Computed values

Calculations on the Al₃RhMg₂(101̄0) surface [P6₃/mmc, #194] (film thickness 4.5 Å) with r2SCAN yield a work function Φ of 3.9 eV. With evGW0@r2SCAN, we obtain for TlCl [Fm3̄m, #225] a theoretical band gap E_g of 4.1 eV. When TlCl (cubic, Pm-3m) is measured, the band gap is 3.2 eV. Calculations on a Se_O center in ScOF [P4₁2₁2, #92] (1/16 substitution) with PBEsol yield a substitutional energy of 5.0 eV. Calculations on an As_Te center in Al₂GeTe [I4̄2d, #122] (1/10 substitution) with PBEsol yield a theoretical widest gap in the density of states around E_F of 0.912 eV and a theoretical HOMO-LUMO energy gap ΔE_HL of 0.000 eV. Calculations on a Cd_Zn center in stannite SnZnCu₂S₄ (1/4 substitution) with SCAN0 yield a theoretical widest gap in the density of states around E_F of 1.995 eV and a theoretical HOMO-LUMO energy gap ΔE_HL of 1.995 eV. Calculations on AlNaSe₂ [I4̄2d, #122] with PBEsol yield an electron effective mass of 0.21 m₀. Calculations on Ta substituting for Ir in NbIr [P4/mmm] (1 in 16) with PET-OMAD-S (machine-learned potential) yield a substitutional energy of 1.7 eV. With HSE06, we obtain for MoCs₂O₂S₂ [C2/c, #15] an atomic volume of 30 A^3/atom. With SevenNet-0 (machine-learned potential), we obtain for the (010) surface of HfZrN2 [C2/m] (6.3 Å film) a surface energy σ of 2.0 J m⁻². Calculations on the (100) surface of AlBP2 [Pmn21] (15.5 Å film) with HSE06 yield a surface energy σ of 0.5 J m⁻². With HSE06, we obtain for a neutral Vac_Ge center (site 1 of 3) in Sn₃Ge₅ [Pmm2, #25] (32-atom supercell) a density of states within about 0.4 eV of the Fermi energy of 0.202 states/eV per atom. With PET-OMat-S (machine-learned potential), we obtain for Pt₄Pd₄Rh [Cm, #8] a transverse acoustic velocity v_T in polycrystalline form of 1.847 km/s and a Θ_D (elastic) of 250.1 K. Calculations on a sheet of Ge2BiSb3Te8 [Pm] (2 layers) with rev-vdW-DF2 (remark: doubtful) yield a work function Φ of 5.3 eV. Calculations on the CaBa₂TeO₆(110) surface [Fm3̄m, #225] (film thickness 8.9 Å) with PET-OMAD-S+D3(BJ) (machine-learned potential) yield a surface energy σ of 1.5 J m⁻². Calculations on the AlCu₂Pt(010) surface [C2/m, #12] (film thickness 5.5 Å) with PBEsol yield a surface energy σ of 2.0 J m⁻². Calculations on the (001) surface of FePt2 [I4/mmm] (11.3 Å film) with PBEsol yield a density of states within about 0.2 eV of the Fermi energy of 0.816 states/eV per atom, a spin polarization near E_F of -26.98 % and a largest atomic spin magnetic moment of 3.047 μ_B.